Calculated properties

Calculations on MgCaP2O7 (space group P-1) with r²SCAN (remark: without LO-TO splitting) yield a highest phonon wavenumber at q = 0 (without LO–TO splitting) of 1184 cm⁻¹. With r2SCAN+U, we obtain for V4CaO10 (space group Pmm2) (remark: without LO-TO splitting) a highest phonon wavenumber at q = 0 (without LO–TO splitting) of 1062 cm⁻¹. Calculations on CuYCaSe3 (space group Cmcm) with r²SCAN (remark: without LO-TO splitting) yield a highest phonon wavenumber at q = 0 (without LO–TO splitting) of 218 cm⁻¹. With r2SCAN+U+rVV10, we obtain for Cr2O5 (space group Pmmn) (remark: without LO-TO splitting) a highest phonon wavenumber at q = 0 (without LO–TO splitting) of 1091 cm⁻¹. With r²SCAN, we obtain for Au3Tb3Sb4 (space group I-43d) (remark: without LO-TO splitting) a highest phonon wavenumber at q = 0 (without LO–TO splitting) of 172 cm⁻¹. Calculations on SrCaGa4O8 (space group Imm2) with r²SCAN (remark: without LO-TO splitting) yield a highest phonon wavenumber at q = 0 (without LO–TO splitting) of 795 cm⁻¹. With r²SCAN, we obtain for Na3SbO3 (space group I-43m) (remark: without LO-TO splitting) a highest phonon wavenumber at q = 0 (without LO–TO splitting) of 672 cm⁻¹. Calculations on In3Au3Sr (space group Pmmn) with r²SCAN (remark: without LO-TO splitting) yield a highest phonon wavenumber at q = 0 (without LO–TO splitting) of 156 cm⁻¹. With r2SCAN+U, we obtain for FeCaSrBaO6 (space group F-43m) (remark: has imaginary modes; without LO-TO splitting) a highest phonon wavenumber at q = 0 (without LO–TO splitting) of 709 cm⁻¹. Calculations on Sr5P3O12F (space group P6_3/m) with r²SCAN (remark: without LO-TO splitting) yield a highest phonon wavenumber at q = 0 (without LO–TO splitting) of 1102 cm⁻¹. With r2SCAN+rVV10, we obtain for Tl5Hg2I4Br5 (space group I4/mcm) (remark: without LO-TO splitting) a highest phonon wavenumber at q = 0 (without LO–TO splitting) of 150 cm⁻¹. Calculations on Ni6Ce3Si2 (space group Im-3m) with r²SCAN (remark: has imaginary modes; without LO-TO splitting) yield a highest phonon wavenumber at q = 0 (without LO–TO splitting) of 327 cm⁻¹. Calculations on SiSeS (space group C2/m) with r2SCAN+rVV10 (remark: without LO-TO splitting) yield a highest phonon wavenumber at q = 0 (without LO–TO splitting) of 574 cm⁻¹. With r²SCAN, we obtain for Fe15Mn (space group Pm-3m) (remark: without LO-TO splitting) a highest phonon wavenumber at q = 0 (without LO–TO splitting) of 307 cm⁻¹. With r2SCAN+U, we obtain for CrCs2F6 (space group Fm-3m) (remark: without LO-TO splitting) a highest phonon wavenumber at q = 0 (without LO–TO splitting) of 600 cm⁻¹. With r2SCAN+U, we obtain for BaWF6 (space group C2/m) (remark: has imaginary modes; without LO-TO splitting) a highest phonon wavenumber at q = 0 (without LO–TO splitting) of 628 cm⁻¹.